r2SCAN+rVV10 predicts that the reaction Ru(acac)2(CO)2 → Ru(acac)2(CO)* + CO (Ru(acac)2(CO)2 = bis(acetylacetonato)dicarbonylruthenium) at a full inhibitor layer of acetic acid (bound by AcOH + OH* → C2H3O2* + H2O; 3.4 per nm²) on amorphous SiO2 with 4.1 OH/nm² (1.45 nm² cell) (remark: an unconfirmed saddle; one patch of a glass that a learned potential made; the slab has a lower form) has a q_Bader of the reacting O atom at the transition state of -1.67 e, a q_Bader of the reacting Ru atom at the transition state of 1.38 e and a q_Bader of the reacting C atom at the transition state of 1.19 e.